DFT results

Q: What does r2SCAN+D4 give for gallium triiodide (GaI3) in No. 12?
A: The formation enthalpy is -0.54 eV per atom.
In the lab, GaI3 (phase not stated) shows a formation enthalpy of -238.9 kJ/mol (298 K).

Task: estimate the r2SCAN result for Ru4Pt4Sb in Cmmm.
Answer: formation enthalpy -0.09 eV per atom

Q: What does r2SCAN give for LaI in P63/mmc?
A: The formation enthalpy is -1.26 eV per atom.

Q: What does r2SCAN+rVV10 give for Th2TeI2 in No. 166?
A: The formation enthalpy is -1.19 eV per atom.

Task: estimate the PBE result for the potassium niobium sulfide KNbS2 in No. 194.
Answer: formation enthalpy -1.20 eV per atom

Q: What does r2SCAN+rVV10 give for β-LiRhO2?
A: The formation enthalpy is -1.45 eV per atom.

Task: estimate the r2SCAN+U result for NiTeO3·H2O in No. 4.
Answer: formation enthalpy -1.16 eV per atom

Task: estimate the PBE0 result for O3-NaScO2 in No. 166.
Answer: formation enthalpy -2.99 eV per atom

Q: What does r2SCAN+rVV10 give for the rubidium sodium tantalum sulfide Rb2NaTaS4 in No. 121?
A: The formation enthalpy is -1.41 eV per atom.

Q: What does r2SCAN+D4 give for Zn2Se2·5H2O in No. 5?
A: The formation enthalpy is -0.97 eV per atom.

Task: estimate the r2SCAN result for HfTa2W2C5 in P63/mmc.
Answer: formation enthalpy -0.43 eV per atom

Q: What does r2SCAN give for the manganese tantalum nitride MnTa2N4 in No. 227?
A: The formation enthalpy is -1.07 eV per atom.